crystal & case & theory & remark & result \\
\hline
H-covered Ge(001)-2×1, with its top layer of Si & band of the rock of SiH2 bonded to two Ge (2 modes per cell) at the reacting site before the step H* + H* → H2(g) (with both atoms from the first of two neighbouring top atoms that aren't dimerised (SiH-H and SiH-H); each site atom also has an outer H), 2.6 nm² cell & DFT (PBEsol) & not checked against measurements; rough, from few k-points & per-cell infrared absorption intensity summed over x and y in the surface plane 120 km/mol \\
bare Si(001) slab with the (2×1) reconstruction & band of the antisymmetric Si-H stretch of SiH2 bonded to two Ge (one mode per cell) at the reacting site after the step SiH2(g) → SiH2* (at neighbouring atoms of two dimers in one row (bare Ge and bare Ge)), 2.4 nm² cell & rev-vdW-DF2 & not checked against measurements; the product may have lower forms & IR intensity per cell with the field normal to the surface 35 km/mol \\
hydroxylated α-Al2O3(0001), with 15.3 bridging OH per nm² & band of the Hf-O stretch of O bonded to two Al and Hf (mixed with the skeletal bend at Al bonded to six O; Al-O stretch of O bonded to two Al and Hf; one mode per cell) at the reacting site after the step O-HfCl3* + H2O → O-HfCl2(OH)* + HCl (earlier: HfCl4 binds at O-H and loses Cl as HCl), 1.4 nm² cell & DFT (PBEsol) & not checked against measurements; the product may have lower forms & IR intensity per cell with the field normal to the surface 100 km/mol \\
NH2/H-terminated GaN(10-10) (one NH2 on each surface Ga, one H on each surface N) & band of the antisymmetric Ga-N stretch of NH bonded to three Ga (mixed with the skeletal bend at NH bonded to three Ga; skeletal bend at Ga bonded to four N; 11 modes per cell), 1.0 nm² cell & rev-vdW-DF2 & not checked against measurements; less sure, as it couples to atoms that were held & IR intensity per cell with the field normal to the surface 12 km/mol \\
Mo(110), with half a layer of O in threefold hollows (2×1) & band of the antisymmetric Mo-O stretch of O bonded to three Mo (the higher in wavenumber of 2 such; 8 modes per cell), 1.1 nm² cell & DFT (PBEsol) & not checked against measurements & IR intensity per cell with the field normal to the surface 0.7 km/mol \\
NH2/H-terminated AlN(10-10) (one NH2 on each surface Al, one H on each surface N) & band of the bend of NH bonded to three Al (the lower in wavenumber of 2 such; one mode per cell) at the reacting site before the step N-H* + Hf(NEtMe)4 → N-Hf(NEtMe)3* + HNEtMe, 0.9 nm² cell & DFT (PBEsol) & not checked against measurements & IR intensity per cell with the field normal to the surface 0.1 km/mol \\
hydroxylated (101) face of α-cristobalite SiO2 with 4.9 OH nm⁻² present as single silanols & band of the O-H stretch of weakly hydrogen-bonded OH bonded to Si (one mode per cell) at the reacting site before the step O-H* + RuCp2 → O-Ru(C5H5)* + CpH, 1.6 nm² cell & rev-vdW-DF2 & not checked against measurements & IR intensity per cell with the field normal to the surface 17 km/mol \\
4H-SiC(0001), with one H on each top Si atom & band of the rock of CH3 bonded to Si (the highest in wavenumber of 3 such; 3 modes per cell) at the reacting site after the step Si-H* + SiMe3(NMe2) → Si-SiMe3* + HNMe2, 1.0 nm² cell & rev-vdW-DF2 & not checked against measurements; the product may have lower forms & IR intensity per cell with the field normal to the surface 42 km/mol \\
clean Si0.5Ge0.5(001)-2×1 & band of the Si-H stretch of SiH3 bonded to Si (one mode per cell) at the reacting site after the step SiH4(g) → SiH3* + H* (at the two atoms of one dimer (bare Si and bare Si)), 2.5 nm² cell & DFT (PBEsol) & not checked against measurements; the product may have lower forms; rough, from few k-points & per-cell infrared absorption intensity summed over x and y in the surface plane 74 km/mol \\
hydroxyl-terminated monoclinic HfO2(-111) with 2.3 terminal and 2.3 bridged OH per nm² & band of the O-H stretch of hydrogen-bonded OH bonded to two Hf (2 modes per cell) at the reacting site before the step O-H* + SiMe3(NMe2) → O-SiMe3* + HNMe2, 1.3 nm² cell & rev-vdW-DF2 & not checked against measurements & IR intensity per cell with the field normal to the surface 74 km/mol \\
NH2/NH-terminated β-Si3N4(0001) (6.0 NH2 nm⁻², 6.0 NH nm⁻²) & band of the scissor of NH2 bonded to Hf and Si (3 modes per cell) at the reacting site before the step N-HfCl3* + NH3 → N-HfCl2(NH2)* + HCl (earlier: HfCl4 binds at N-H and loses Cl as HCl), 1.5 nm² cell & DFT (PBEsol) & not checked against measurements; rough, from few k-points & per-cell infrared absorption intensity summed over x and y in the surface plane 19 km/mol \\
bare Ru(0001) & band of the antisymmetric deformation of CH3 bonded to Ru and Si (the lower in wavenumber of 2 such; 2 modes per cell) at the reacting site before the step Cl* + SiMe3* → SiMe3Cl (earlier: SiMe3Cl dissociates at its bond to Cl), 1.0 nm² cell & r2SCAN+rVV10 & not checked against measurements & IR intensity per cell with the field normal to the surface 1.3 km/mol \\
amorphous InGaZnO4 with 6.9 OH/nm² & band of the Ga-O stretch of OH bonded to Ga (the higher in wavenumber of 2 such; one mode per cell), 1.2 nm² cell & r2SCAN+rVV10 & not checked against measurements; one small patch, and a learned potential made the glass & IR intensity per cell with the field normal to the surface 23 km/mol \\